| crystal | space group | system | theory | remark | result |
|---|---|---|---|---|---|
| Mg2SiO4 | Cmc21 | Zr substituting for Mg (4-fold site), 1 in 12 | r2SCAN+rVV10 | - | net spin moment of the cell 2 μB; largest spin moment on one atom 0.918 μB |
| Cs2LaAgI6(10-10) | No. 164 | 7.2 Å slab | PBEsol+D3 | - | ionization energy 4.85 eV |
| Sn3Ge5Si4 | No. 8 | aluminum incorporated on the germanium sublattice (site 5 of 5), 1-in-15 replacement | TM | doubtful: it includes the strain energy of another functional's geometry | substitution energy 0.33 eV |
| MnFeCo2As2 | No. 26 | - | PBEsol | - | formation energy -0.26 eV per atom |